Calculated properties

AlInB10As12 (Cm) | HSE03 (remark: doubtful: it includes the strain energy of another functional's geometry) | formation energy referenced to the Pm phases of AlB$_5$As$_6$ and InB$_5$As$_6$: 0.981 meV atom⁻¹